DFT results

When Na2ScTiO4 (space group P2/m) is calculated with PBEsol, the spin polarization around the Fermi energy is 65.26 % and the maximum local spin moment is 0.691 Bohr magnetons.

When Ca3Ag2Ga (space group P4/mmm) (+1% biaxial strain in the (100) plane) is calculated with PBEsol, the mean atomic volume is 24.3 A^3/atom.

When alpha-nickel molybdate (biaxial ε_∥ = +1.6%, (001) plane) is calculated with PBEsol, the mean atomic volume is 12.1 A^3/atom.

We ran MACE-MPA-0 (machine-learned potential) on WIr2Co (space group Cmcm) and found that its lowest ω_opt(Γ) (< 0 if imaginary) is 89.69 1/cm.

We ran r2SCAN on Ni3AgCuGa3 (space group Pmm2) (biaxial ε_∥ = +1.5%, (100) plane) and found that its mean density of states in a window of roughly ±0.2 eV centred on E_F is 0.475 states/eV per atom, its ΔE vs. the undeformed cell is 3.413 meV per atom and its average in-plane normal stress (+ tensile, − compressive) is 2.879 GPa.

When C8H9N3O2Se2 (space group P-1) is calculated with LDA, the bulk modulus B is 18 GPa.

When Ba3Be3As2PH3 (space group R3) (biaxial ε_∥ = +1.6%, (10-10) plane) is calculated with PET-OMAD-S (machine-learned potential), the ΔE vs. the undeformed cell is 3.265 meV per atom and the average in-plane normal stress (+ tensile, − compressive) is 1.798 GPa.

We ran HSE06+BSE on high-temperature barium metasilicate (biaxial ε_∥ = -2.4%, (001) plane) and found that its reflectivity at 589 nm is 7.866 % and its 589 nm refractive index is 1.780. Experimentally, unstrained BaSiO3 (P212121) has a refractive index of 1.67.